Simulation summary

At the r²SCAN+rVV10 level, tetragonal Ba$_3$TiS$_5$(110) surface [I4/mcm, No. 140] (Ba$_2$S$_2$ termination above Ba, from the bulk band edges) shows an E$_{vac}$ − E$_{CBM}$ of 3.07 eV.